DFT results

According to DFT (r2SCAN), the (1 3 -1) surface plane of Nb6O (space group #12) has a surface formation energy of 2.44 J m⁻².
According to HSE06+D3, AlZn2AgTe4 (space group #82) has a formation energy per atom of -0.45 eV atom⁻¹.